When MoPt3 (space group P4/mmm) is calculated with PET-OMAD-S (machine-learned potential), the incompressibility is 270 GPa.

We ran HSE06 on KLuO2 (space group P63/mmc) and found that its incompressibility is 92 GPa.

We ran PET-OMAD-S (machine-learned potential) on gamma TiAl and found that its incompressibility is 106 GPa. When TiAl (γ, P4/mmm) is measured, the bulk modulus is 110 GPa (298 K).

When RuPt2Al4 (space group R-3m) is calculated with PET-OMAD-S (machine-learned potential), the incompressibility is 162 GPa.

When FeMo5Ge2 (space group P-4m2) is calculated with PET-OMat-S (machine-learned potential), the incompressibility is 220 GPa.

We ran HSE12s on Zn2Si (space group Fm-3m) and found that its incompressibility is 75 GPa.

We ran PBEsol on Cd2HgSTe2 (space group Imm2) and found that its incompressibility is 46 GPa.

We ran MACE-MPA-0 (machine-learned potential) on InAl2NP2 (space group I-4m2) and found that its incompressibility is 104 GPa.

When TiZr2MoN4 (space group P3m1) is calculated with r2SCAN (remark: doubtful), the incompressibility is 264 GPa.

When In3Al2P4N (space group Imm2) is calculated with PET-OMAD-S (machine-learned potential), the incompressibility is 83 GPa.

We ran PBEsol on Zr4GaSi (space group I422) and found that its incompressibility is 124 GPa.

When Y2LuAlO (space group P4/mmm) is calculated with MACE-MPA-0 (machine-learned potential), the incompressibility is 78 GPa.